First-principles data

- (001)-oriented orthorhombic ScAsSe surface (space group Pnma), 18.1 Å thick film: r²SCAN calculated E_g 0.37 eV
- LiSbO2 (space group P21/m): SevenNet-l3i5 (machine-learned potential) volume 17.1 Å3/atom
- HfZr4Zn3 (space group P4/mmm), Ti substituting for Zr (next to 4 Hf, 4 Zn and 4 Zr), 1 in 16: GGA-PBEsol (remark: doubtful: it relaxed to a cell whose proportions differ from the given one's by over 8%) near-Fermi-level density of states (DOS, window half-width ≈ 0.4 eV) 0.839 states/eV per atom
- tetragonal V₅Cr₄Ni (space group P4/mmm): PET-OMat-S (machine-learned potential) (remark: without LO-TO splitting) highest Γ-point phonon frequency 318 cm⁻¹